Calculated properties

Ba6Au3Sb (P2_1/m) by r2SCAN => net spin moment 0.0 μB per atom
LaCuTeS (P2_1/c) by r2SCAN+rVV10 => net spin moment 0.0 μB per atom